Formula  Symmetry  System  Method  Remark  Result
triclinic BiSb2GaTe6  P1, No. 1  2D sheet, 1L  r²SCAN+rVV10  doubtful  ionization potential 5.4 eV
hexagonal NaBeP  P-6m2, No. 187  -  DFT-HSE06  -  lattice constant a 3.656 Å; lattice parameter c 4.484 Å; D_calc 2.015 g/cm³; mean nearest-neighbour distance 2.433 Å; minimum atomic pair distance r_min 2.111 Å
InGaSSe  R3m  -  r²SCAN+D3(BJ)  -  computed largest E_g near the Fermi energy 1.043 eV; computed E_gap (HOMO-LUMO) 1.043 eV
high-temperature BaSiO3  -  substitutional Sn impurity at the Si site, sublattice concentration 1/8  DFT-r2SCAN  -  energy of substitution 5.3 eV
tetragonal La2Fe2GeSi  P4mm, No. 99  -  DFT-PBEsol  -  mean density of states in a window of roughly ±0.4 eV centred on E_F 0.920 states/eV per atom
tetragonal Sc3Co2Zn  P4/mmm, No. 123  -  MACE-MPA-0 (machine-learned potential)  -  second-order elastic constant C44 47.23 GPa; Poisson's ratio (Voigt–Reuss–Hill average) 0.281; isotropic aggregate V_P 5.383 km s⁻¹; aggregate shear-wave velocity V_S 2.971 km s⁻¹; Θ_D (elastic) 386.9 K
tetragonal HfTiNi2Ge4  P4mm, No. 99  neutral interstitial Ti, 32-atom host supercell  SCAN+rVV10  -  mean density of states in a window of roughly ±0.4 eV centred on E_F 0.626 states/eV per atom
trigonal TiNbSi  P31m, No. 157  substitutional Mg impurity at the Ti site, sublattice concentration 1/9  DFT-PBEsol  -  energy of substitution 1.0 eV
hexagonal CrRu3(0001) surface  P63/mmc, No. 194  6.3 Å slab  DFT-r2SCAN  doubtful  net magnetic moment μ 0.3 μB/atom
tetragonal ZnAl3(110) surface  P4/mmm, No. 123  4.0 Å slab  HISS  doubtful  mean density of states in a window of roughly ±0.2 eV centred on E_F 0.318 states/eV per atom
PdCo3SiGe3  Cm  -  DFT-PBEsol  -  lowest zone-centre optic mode frequency (negative when imaginary) 82.31 cm^-1
LaPdAgSn2  P4/nmm  (100) surface, 6.8 Å film  DFT-r2SCAN  -  mean density of states in a window of roughly ±0.2 eV centred on E_F 0.742 states/eV per atom
trigonal TeAs2  P-3m1, No. 164  neutral Te vacancy defect (6-fold site), 63-atom host supercell  DFT (LDA)  -  computed E_gap (HOMO-LUMO) 0.000 eV
tetragonal Sc2HfZr3Zn6  I4mm, No. 107  -  PET-MAD-S 1.6 (machine-learned potential)  -  mean atomic volume 18 Å^3/atom
FeZn  P4/mmm  -  DFT-HSE06  -  net magnetic moment μ 1.4 μB/atom
monoclinic Ag2Al  Cm, No. 8  -  HISS  -  computed energy band gap 0.0 eV
CaMnF6  Fm-3m  (001) surface, 4.0 Å film  DFT-PBEsol  -  net magnetic moment μ 0.4 μB/atom
orthorhombic Hf2ZrRu3Ge2Si  Amm2, No. 38  -  HISS  -  computed energy band gap 0.0 eV
orthorhombic BeZn4Se3Te2(100) surface  Imm2, No. 44  6.1 Å slab  DFT-r2SCAN  -  computed energy band gap 1.8 eV
rhombohedral Mg2Co3Ga  R-3m, No. 166  neutral Mg antisite on the Ga site, 24-atom cell, μ_i = μ_i(pure element)  DFT-r2SCAN  -  defect formation enthalpy ΔH_f 1.6 eV
IrCu6  P-1  -  DFT-HSE06  -  computed energy band gap 0.0 eV
rhombohedral Ta4Mo3  R-3m, No. 166  neutral Mo antisite on the Ta site (site 2 of 2), 28-atom host supercell  optB88-vdW  -  mean density of states in a window of roughly ±0.4 eV centred on E_F 0.715 states/eV per atom
CoNb3S6  P6322  Cu substituting for Co, 1 in 4  DFT-r2SCAN  -  lattice constant a 5.774 Å; lattice parameter c 11.80 Å; average of the 6 shortest interatomic distances from the doping site 2.453 Å; volume change per atom 1.610 %
tetragonal NbRh2Pt  P4/mmm, No. 123  substitutional Ta impurity at the Nb site, sublattice concentration 1/8  r²SCAN+SOC  doubtful: it includes the strain energy of another functional's geometry  energy of substitution -0.3 eV